First-principles data

GGA-PBEsol predicts that CsCl-type LiAg has a Poisson's ratio (Hill) of 0.367. PET-OMat-S (machine-learned potential) gives Sr4TeSe3 in Pm-3m, no. 221 a Poisson's ratio (Hill) of 0.233, a speed of sound (longitudinal, polycrystalline) of 4.010 km s⁻¹, a polycrystalline shear wave velocity of 2.365 km s⁻¹ and a θD from the mean sound velocity of 243.0 K.